First-principles data

Within r²SCAN, the (112) face of CuInSiS<sub>4</sub> (I-4, No. 82) is found to have a surface energy per unit area of 0.6 J/m^2.
The (10-13) surface of BaZnPb (P63/mmc) was studied in r2SCAN+rVV10, where its surface energy per unit area equals 0.8 J/m^2.
Within r²SCAN, the (100) face of Ho<sub>4</sub>RhIn (F-43m, No. 216) is found to have a surface energy per unit area of 1.3 J/m^2.
The (11-20) face of BaAg<sub>2</sub>Zn<sub>3</sub> (P6/mmm, No. 191) was studied in r²SCAN, where its surface energy per unit area equals 0.7 J/m^2.
Within r²SCAN, the (010) face of LuMoO<sub>4</sub> (C2/c, No. 15) is found to have a surface energy per unit area of 0.8 J/m^2.
Within r2SCAN+rVV10, the (20-1) face of PbY<sub>2</sub>Te<sub>4</sub> (C2/m, No. 12) is found to have a surface energy per unit area of 0.4 J/m^2.
Within r²SCAN, the (010) face of Mg<sub>2</sub>Ru<sub>3</sub>O<sub>8</sub> (C2/m, No. 12) is found to have a surface energy per unit area of 1.4 J/m^2.
Within r²SCAN, the (010) face of ordered AgCd<sub>0.5</sub>Zn<sub>1.5</sub>GaSe<sub>4</sub> (P1, No. 1) is found to have a surface energy per unit area of 0.3 J/m^2.
The (01-12) surface of LuYO2(O2) (P3m1) was studied in r²SCAN (remark: may be polar), where its surface energy per unit area equals 1.0 J/m^2.
The (001) face of ScNi<sub>4</sub>P<sub>3</sub> (P4/mmm, No. 123) (no spin) was studied in r²SCAN, where its surface energy per unit area equals 1.4 J/m^2.
Within r2SCAN+rVV10, the Cu2HgSnTe2Se2 (001) surface (C2) is found to have a surface energy per unit area of 0.5 J/m^2.
The (20-21) face of C14 MgIr<sub>2</sub> was studied in PBEsol, where its surface energy per unit area equals 2.2 J/m^2.
The (11-1) face of PbRhTe (P2<sub>1</sub>/c, No. 14) was studied in r²SCAN, where its surface energy per unit area equals 0.8 J/m^2.
Within r²SCAN, the (10-12) surface of YScB4 (P6/mmm) is found to have a surface energy per unit area of 2.1 J/m^2.
Within r2SCAN+rVV10, the (103) surface of CaY2O2 (I4/mmm) is found to have a surface energy per unit area of 0.8 J/m^2.
Within r²SCAN, the (10-12) face of Ti<sub>4</sub>GeN<sub>3</sub> (P6<sub>3</sub>/mmc, No. 194) is found to have a surface energy per unit area of 1.9 J/m^2.
The (01-12) surface of Ba3Y4O9 (R3) was studied in r²SCAN, where its surface energy per unit area equals 0.9 J/m^2.
The (102) face of CuHg<sub>2</sub>BSe<sub>4</sub> (I-4, No. 82) was studied in r²SCAN, where its surface energy per unit area equals 0.2 J/m^2.
Within r²SCAN, the (110) face of ordered AgAlTe<sub>1.5</sub>Se<sub>0.5</sub> (C2, No. 5) is found to have a surface energy per unit area of 0.3 J/m^2.
Within r²SCAN, the (0001) surface of RbCd4As3 (R-3m) is found to have a surface energy per unit area of 0.4 J/m^2.
Within r2SCAN+rVV10, the (110) face of CuS<sub>2</sub>Br<sub>6</sub> (P-1, No. 2) is found to have a surface energy per unit area of 0.2 J/m^2.
Within r²SCAN, the (21-1) surface of CaBiTaO5 (P21/c) is found to have a surface energy per unit area of 0.7 J/m^2.
Within r²SCAN, the (20-1) surface of Ba3O2Br (P21/m) (remark: perhaps lowered by a distortion) is found to have a surface energy per unit area of 0.3 J/m^2.
The (20-1) surface of Cs2SiS3 (C2/m) was studied in r2SCAN+rVV10, where its surface energy per unit area equals 0.3 J/m^2.
The (001) face of Cu<sub>5</sub>Zn<sub>2</sub>Ge (Pm, No. 6) was studied in r²SCAN, where its surface energy per unit area equals 1.1 J/m^2.
Within r²SCAN, the (001) face of Rh2O3(II)-type indium sesquioxide is found to have a surface energy per unit area of 1.5 J/m^2.
The (100) face of CuScSe<sub>2</sub> (C2/m, No. 12) was studied in r²SCAN, where its surface energy per unit area equals 0.3 J/m^2.
Within r²SCAN, the (001) surface of TiNbB2 (Amm2) is found to have a surface energy per unit area of 2.7 J/m^2.
Within r2SCAN+U, the (103) surface of Cu2ZnO4 (I41/amd) is found to have a surface energy per unit area of 1.0 J/m^2.
Within r²SCAN, the (01-1) face of V<sub>13</sub>Re<sub>2</sub> (P-1, No. 2) is found to have a surface energy per unit area of 2.9 J/m^2.
Within r²SCAN, the (100) surface of BaMg2F6 (P4/mmm) is found to have a surface energy per unit area of 0.5 J/m^2.
The (201) surface of Fe13Ge2 (C2/m) was studied in r²SCAN, where its surface energy per unit area equals 2.3 J/m^2.